Calculated properties

compound & space group & system & functional & remark & result \\
\hline
Nb2Ru & - & (001) film, about 10 Å thick & LDA & - & DOS near EF (about ±0.2 eV) 1.518 states/eV per atom \\
Ag3Pd5 & Fmmm, No. 69 & (110) facet, d_slab = 9.1 Å & r2SCAN & - & DOS near EF (about ±0.2 eV) 0.745 states/eV per atom \\
RuHf2 & P4/mmm, No. 123 & (110) facet, d_slab = 6.8 Å & HISS & - & DOS near EF (about ±0.2 eV) 0.601 states/eV per atom \\
BaAg2Al & P63/mmc & (10-10) surface, 11.9 Å film & r2SCAN+SOC & - & DOS near EF (about ±0.2 eV) 0.615 states/eV per atom \\
TiHg & P4/mmm & (101) surface, 14.4 Å film & PBEsol & doubtful & DOS near EF (about ±0.2 eV) 1.127 states/eV per atom; spin polarisation in the vicinity of the Fermi level 4.42 %; largest single-site spin moment (m_max) 0.946 μ_B \\
VPt3 & P21/m & (100) surface, 9.4 Å film & r2SCAN+rVV10 & - & DOS near EF (about ±0.2 eV) 0.868 states/eV per atom \\
Cu8AgPt3 & C2/m, No. 12 & (001) facet, d_slab = 19.2 Å & PBEsol & - & DOS near EF (about ±0.2 eV) 0.375 states/eV per atom \\
NiZr2AsP & P6_3/mmc, No. 194 & (11-20) facet, d_slab = 5.7 Å & BEEF-vdW & - & DOS near EF (about ±0.2 eV) 0.651 states/eV per atom \\
InAuZr & P6_3mc, No. 186 & (11-20) facet, d_slab = 4.6 Å & r2SCAN+SOC & - & DOS near EF (about ±0.2 eV) 0.925 states/eV per atom \\
SnAu3Sb2 & I4/mmm, No. 139 & (100) facet, d_slab = 8.0 Å & HISS & doubtful & DOS near EF (about ±0.2 eV) 0.336 states/eV per atom \\
WV3 & Fm-3m, No. 225 & (110) facet, d_slab = 8.5 Å & LDA+SOC & - & DOS near EF (about ±0.2 eV) 1.207 states/eV per atom \\
CrFe2Rh3 & Cmmm & (010) surface, 5.6 Å film & PBEsol & doubtful & DOS near EF (about ±0.2 eV) 1.299 states/eV per atom; spin polarisation in the vicinity of the Fermi level -0.32 %; largest single-site spin moment (m_max) 2.998 μ_B \\
MoV & P4/nmm, No. 129 & (001) facet, d_slab = 12.2 Å & MS-B86bl & doubtful: the cells may differ in a second way, such as a distortion that only some of them made, so their differences needn't come from the stated change & DOS near EF (about ±0.2 eV) 1.286 states/eV per atom \\
AuIr2La3Mg3 & P-62m, No. 189 & (10-10) facet, d_slab = 6.5 Å & HISS & - & DOS near EF (about ±0.2 eV) 0.559 states/eV per atom \\
Ba2CaIn2Sb4 & C2/m & (010) surface, 10.2 Å film & N12 & doubtful & DOS near EF (about ±0.2 eV) 0.386 states/eV per atom \\
FeSc2Mg & P4/mmm, No. 123 & (110) facet, d_slab = 8.8 Å & PBEsol & - & DOS near EF (about ±0.2 eV) 1.133 states/eV per atom \\